Computed values

## As vacancy near the HfO2/In-terminated InAs(001) interface, 5.0 Å into the InAs from interface 1, the upper cation-terminated (001) face of InAs against HfO2, at a site bonded to 4 In
HSE results
remark: one site in one model; one charge is only metastable; this method missed its lab check; includes rebonding
vertical level above valence band of InAs (charge -1 to -2): 1.26 eV
relaxation energy after the vertical transition (charge -1 to -2): 0.16 eV
vertical level above valence band of InAs (charge -2 to -1): 0.94 eV
relaxation energy after the vertical transition (charge -2 to -1): 0.17 eV
mass-weighted displacement ΔQ between the charge states (-1/-2): 5.9 amu^½ Å

## an As vacancy near the interface of Al2O3 on In-terminated InAs(001), 5.1 Å into the InAs from interface 1, the upper cation-terminated (001) face of InAs against Al2O3, at a site bonded to 4 In
HSE results
remark: one site in one model; one charge is only metastable; the defect moves or rebonds away from this site; this method missed its lab check; includes rebonding
vertical level above valence band of InAs (charge -2 to -3): 1.34 eV
relaxation energy after the vertical transition (charge -2 to -3): 0.29 eV
vertical level above valence band of InAs (charge -3 to -2): 0.80 eV
relaxation energy after the vertical transition (charge -3 to -2): 0.25 eV
mass-weighted displacement ΔQ between the charge states (-2/-3): 20.7 amu^½ Å